Calculated properties

Task: estimate the PET-OMat-S+D3(BJ) (machine-learned potential) result for rock-salt BaS (Fm-3m) (+2.4% biaxial strain in the (001) plane, other dimensions held).
Answer: softest optical mode frequency at q = 0 (negative if unstable) 118.6 1/cm

Q: What does DFT (PBEsol) give for AlTiC2 (No. 166)?
A: The Debye temperature derived from elastic moduli is 758.9 K.